According to OFR2, MnFe2Ni in P4/mmm (+0.8% biaxial strain in the (001) plane) (remark: doubtful) has a net magnetization of 0.78 μ_B/atom. According to r2SCAN-L, UCo5Si3 in P4/mmm (+1.5% biaxial strain in the (001) plane) has a net magnetization of 0.76 μ_B/atom. At the BEEF-vdW level, Sc3Co2Ga in P4/mmm (spins alternating (100) planes) shows a net magnetization of 0.00 μ_B/atom. According to HSE12, InRhU in P-62m, #189 has a net magnetization of 0.81 μ_B/atom. At the PBEsol level, CrCu3 in Pmmn, #59 (ε_biax = -1% in the (001) plane) shows a net magnetization of 0.00 μ_B/atom. According to PBEsol+SOC, Cr5Au3 in P4/mmm (remark: doubtful: the run may have ended in a false, metastable or unconverged electronic or spin state) has a net magnetization of 0.38 μ_B/atom. According to PBEsol, Pt3Ni in P4/mmm (+1.6% uniaxial strain along [001], other dimensions held) has a net magnetization of 0.41 μ_B/atom. At the r2SCAN+D3(BJ) level, FePtSe in P-3m1 (on the lattice of FeNiSe) shows a net magnetization of 1.04 μ_B/atom. At the r2SCAN+rVV10 level, MoPt2S12WZr2 in C2, #5 shows a net magnetization of 0.10 μ_B/atom. According to HSE06, CoRu5 in Amm2 has a net magnetization of 0.37 μ_B/atom. According to GAM, H3Np in P-3m1, #164 (ε_biax = +3.6% in the (0001) plane) has a net magnetization of 0.00 μ_B/atom. According to TASK, CaCoNiSi2 in I-4, #82 has a net magnetization of 0.08 μ_B/atom. According to PBEsol+U, Gd2CN2O2 in P-3m1 has a net magnetization of 2.00 μ_B/atom. According to GAM, Cl6FeTl in R-3, #148 (magnetic configuration: parallel) has a net magnetization of 0.62 μ_B/atom. At the r2SCAN level, SeV in P63/mmc, #194 (uniaxial [1-100] strain of +2.4%, laterally clamped) (remark: not the ground state) shows a net magnetization of 1.50 μ_B/atom. According to PBEsol, CoFeRu4Sc6 in P4/mmm, #123 (+3% uniaxial strain parallel to [100]) has a net magnetization of 0.12 μ_B/atom. At the r2SCAN+D3(BJ) level, W3VS6Se2 in P3m1 (at 4 GPa) shows a net magnetization of 0.08 μ_B/atom. At the PBEsol level, GaMnNi6 in P-6m2, #187 shows a net magnetization of 0.63 μ_B/atom. According to r2SCAN, Co3MoRu4 in Cmm2, #35 has a net magnetization of 0.49 μ_B/atom. At the PBEsol level, Bi2Cr2Ra in I4/mmm, #139 (pressurized to 2 GPa) shows a net magnetization of 0.00 μ_B/atom. At the PBEsol level, FeNiPt2 in P4/mmm, #123 (ε_biax = +1.5% in the (001) plane, all other strains zero) shows a net magnetization of 1.19 μ_B/atom. According to HSE06, Co3Ni4RuSi4 in Cm, #8 has a net magnetization of 0.39 μ_B/atom. At the PBEsol level, Sr2FePtO6 in R-3 shows a net magnetization of 0.41 μ_B/atom. According to HLE17, CrRh2Sn in Fm-3m, #225 has a net magnetization of 1.09 μ_B/atom.